First-principles data

With r2SCAN+rVV10, we obtain for the reaction AsH3(g) → AsH2* + H* (dissociative adsorption) at the two atoms of one dimer (bare Ge and bare Ge) on adsorbate-free Ge(001)-(2×1) strained biaxially by −1.5% in the surface plane (2.48 nm² slab cell) a TS distance between the As and Ge atoms that become bonded of 2.47 angstrom, a TS distance between the H and Ge atoms that become bonded of 2.00 angstrom, a d(As–H) at the TS (bond cleaved) of 1.70 angstrom and a lower bound on the imaginary frequency of the transition state of 849 cm-1.